compound	space group	system	method	frequency below which phonons contribute 50% of κ_L in 100 nm grains [1/cm]	frequency below which phonons contribute 90% of κ_L in 100 nm grains [1/cm]
CuCsO	Cmcm	300 K	r²SCAN+rVV10	48	231
Co3NiO8	R-3m	600 K	r²SCAN+U+rVV10	166	365
Rb2WS4	Pnma	at 300 K	r²SCAN+rVV10	28	57
sodium cadmium orthophosphate (NaCdPO4)	Pnma	300 K	r²SCAN	64	177